Calculated properties

- InGaZnO4 quenched into the amorphous state at 270 K ps⁻¹, Ga atom (bonded to 4 O; 3.29 Å from the defect) at an O vacancy holding one H (charge +1; as H on metal; the missing O was bonded to 2 In and 1 Zn; nearest metals Zn at 1.9 Å, In at 2.1 Å, In at 2.3 Å, Ga at 3.2 Å and Ga at 3.3 Å): r²SCAN (remark: not checked against measurements; a learned potential made the glass; without the cell's charged background, about 0.2 eV higher per unit of positive charge; with the core hole its sign may differ) initial-state contribution to the Ga 1s binding energy shift from the average over Ga atoms in the defect-free film 0.13 eV, defect-induced initial-state shift in the Ga 1s binding energy of the same atom 0.14 eV